Calculated properties

[anisotropic Eliashberg theory in r2SCAN] tetragonal BaCu2As2 (I4/mmm, no. 139): anisotropic Eliashberg T_c (r2SCAN) = 5.6 K
[r2SCAN+rVV10] tetragonal K4TlI5 (I4/m, no. 87): formation enthalpy = -1.50 eV/atom
[DFT-PBE] tetragonal PbTiO3 (P4mm, no. 99): net spin moment = 0.00 Bohr magnetons per atom
[DFT-PBE] hexagonal CsIrSe2 (P63/mmc, no. 194): volume per atom = 25.9 Å³/atom
[r2SCAN+D4] rhombohedral YPtCl7 (R3, no. 146): volume per atom = 27.7 Å³/atom
[DFT (r2SCAN)] RbBiHgF6 (P-6): ρ = 7.61 g/cc, energy relative to the most stable decomposition products = 5 meV/atom, crystal binding energy relative to isolated atoms = 3.35 eV/atom
[DFT (r2SCAN)] URuGa (P-62m): energy liberated by reaction with solid H2O = 3.09 eV per molecule
[hybrid DFT (HSE06)] monoclinic La(CN2)Br (P21/m, no. 11): calculated smallest direct gap = 4.70 eV